Computed values

MgZnAlO2(BO3) (space group #55) was studied in DFT-PBEsol, where its shear modulus G equals 84 GPa and its Young's modulus equals 218 GPa.